Calculated properties

Heusler LiPd2Ge (space group Fm-3m) by PBE+rVV10L => D(E) averaged from about 0.2 eV below to about 0.2 eV above E_F 0.456 states/eV per atom, average Fermi velocity 7.060 10⁵ m/s